DFT results

compound; system; method; result
gas-phase oxidative addition WCp2 + H2S → WHCp2(SH); -; ωB97X-D3(BJ); "S-H distance (broken bond, in the product) 2.77 Å; S-H Mayer bond order (broken bond, in the product) 0.00; W-S distance (new bond in the product) 2.46 Å; W-S Mayer bond order (new bond in the product) 1.00; W-H distance (new bond in the product) 1.69 Å; W-H Mayer bond order (new bond in the product) 0.89"
reactant complex of the gas-phase oxidative addition Ru(chd)(CO)2 + H2S → RuH(chd)(SH)(CO)2; "singlet; chd: 1,3-cyclohexadiene"; ωB97X-D3(BJ); "S-H distance (bond that the reaction breaks) 1.34 Å; S-H Mayer bond order (bond that the reaction breaks) 0.95; Ru-S distance (bond that the reaction forms) 2.40 Å; Ru-S Mayer bond order (bond that the reaction forms) 0.58; Ru-H distance (bond that the reaction forms) 3.11 Å; Ru-H Mayer bond order (bond that the reaction forms) 0.00"